crystal  case  theory  remark  desorption energy (E_des) of the etch product [eV]
SnF4(001)  reaction Sn(dmae)3* + F* → Sn vacancy + SnF(dmae)3(g) (dmae = 2-dimethylaminoethoxide) at a top Sn atom (originally bonded to 6 F), 1.65 nm² cell  rev-vdW-DF2//r²SCAN+rVV10  not checked against measurements; a state may be metastable; crowded by its periodic images  4.75